Simulation summary

The (010) surface of Pt2CuB (space group Immm) was studied in r²SCAN, where its surface energy equals 1.72 J/m².

Within r²SCAN, HgScAlSiO$_{6}$ (100) (space group C2) is found to have a surface energy of 0.89 J/m².

The (10-10) surface of CsTaWN4 (space group P63) was studied in r2SCAN+rVV10, where its surface energy equals 1.52 J/m².

In$_{2}$GeTeSe (11$\bar{2}$0) (space group P3m1) was studied in r2SCAN+rVV10, where its surface energy equals 0.66 J/m².

LaYN$_{2}$ (320) (space group Pna2$_{1}$) was studied in r²SCAN, where its surface energy equals 1.08 J/m².

TaMo$_{3}$N$_{6}$ (11$\bar{2}$0) (space group P6$_{3}$/mcm) was studied in r²SCAN, where its surface energy equals 1.91 J/m².

Within r2SCAN+U+rVV10, YCu$_{2}$O$_{4}$ (11$\bar{1}$) (space group C2/c) is found to have a surface energy of 1.85 J/m².

Within r²SCAN, Sr$_{3}$LaZr$_{4}$AsO$_{11}$ (001) (space group P2$_{1}$) is found to have a surface energy of 0.62 J/m².

NaPd$_{4}$ (110) (space group I4/m) was studied in r²SCAN, where its surface energy equals 1.10 J/m².

Within GGA-PBEsol, LiCu$_{3}$ (0001) (space group P6$_{3}$/mmc) is found to have a surface energy of 1.30 J/m².

Fe$_{6}$Sn$_{2}$B (10$\bar{1}$0) (space group P$\bar{6}$2m) was studied in r²SCAN, where its surface energy equals 1.04 J/m².

Li$_{2}$CaMg$_{2}$GeTe$_{2}$ (0001) (space group R$\bar{3}$m) was studied in r2SCAN+rVV10, where its surface energy equals 0.50 J/m².